Computed values

crystal; symmetry; case; method; remark; result
Cd4Hg2Se5Te; P3m1; Ga substituting for Hg (site 2 of 2), 1 in 6; r2SCAN+D3(BJ); doubtful: the moment doesn't fit the electron count, so bands are partly filled on this k-mesh; "M_tot per cell 0.556 μB; max. atomic spin moment ms 0.047 μB"
MnCN2; R-3m, no. 166; P_N, 1 of 16 replaced; OFR2; -; "M_tot per cell 0.000 μB; max. atomic spin moment ms 4.390 μB"
Ga6InP3As4; R3m, no. 160; Ge_Ga (site 1 of 6), 1 of 18 replaced; BEEF-vdW; doubtful; "M_tot per cell 0.375 μB; max. atomic spin moment ms 0.056 μB"
CuAsO4; C2/c, no. 15; neutral Cu_As, periodic cell with 36 atoms; SCAN+rVV10; -; "M_tot per cell 4 μB; max. atomic spin moment ms 0.843 μB"
In5AgS4Se4; P-42m, no. 111; P_Se, 1 of 8 replaced; PBEsol; doubtful: the k-mesh, or the interpolation on it, may be too coarse; "M_tot per cell 0.291 μB; max. atomic spin moment ms 0.083 μB"
AuCsF4; C2/m, no. 12; Co_Au (site 2 of 2), 1 of 4 replaced; PBEsol+SOC; -; "M_tot per cell 2.003 μB; max. atomic spin moment ms 1.725 μB; highest atom-resolved orbital moment mL in absolute value 0.322 μB"
Sr3B2O6; R-3c; Ge substituting for B, 1 in 8; rev-vdW-DF2; -; "M_tot per cell 1 μB; max. atomic spin moment ms 0.266 μB"
In2NiGeO6; R3, no. 146; Fe_Ge, 1 of 4 replaced; PBEsol; doubtful: the cell isn't fully relaxed; "M_tot per cell 10 μB; max. atomic spin moment ms 2.209 μB"
ZnO; P3m1; Ag substituting for Zn (site 6 of 6), 5.56% Ag; r2SCAN; doubtful: the moment doesn't fit the electron count, so bands are partly filled on this k-mesh; "M_tot per cell 0.838 μB; max. atomic spin moment ms 0.211 μB"
Sr3CoPtO6; R-3c; In substituting for Co, 1 in 4; SOGGA; -; "M_tot per cell 7.999 μB; max. atomic spin moment ms 2.351 μB"
IrRb2F6; Fm-3m, no. 225; neutral v_Rb, periodic cell with 36 atoms; MVS; -; "M_tot per cell 5 μB; max. atomic spin moment ms 0.908 μB"
scheelite-type VLuO4; -; Au_V, x_Au = 12.5%; PBEsol; doubtful: the cell's symmetry or starting geometry may have kept it from a lower structure; "M_tot per cell 2 μB; max. atomic spin moment ms 0.433 μB"
Mg3BN3; P63/mmc; Ti substituting for Mg (3-fold site), 1 in 24; r2SCAN+rVV10; doubtful: the moment doesn't fit the electron count, so bands are partly filled on this k-mesh; "M_tot per cell 1.375 μB; max. atomic spin moment ms 0.758 μB"
TaInO4; Pnc2, no. 30; Hg_In, 1 of 4 replaced; rev-vdW-DF2; -; "M_tot per cell 0.999 μB; max. atomic spin moment ms 0.220 μB"
Ni4PtFe3; R-3m, no. 166; neutral v_Ni (next to 6 Fe and 6 Ni), periodic cell with 32 atoms; PBEsol; doubtful; M_tot per cell 42.71 μB
chalcopyrite MgGeP2; -; Ag_Mg, 1 of 10 replaced; r2SCAN; -; "M_tot per cell 0.926 μB; max. atomic spin moment ms 0.122 μB"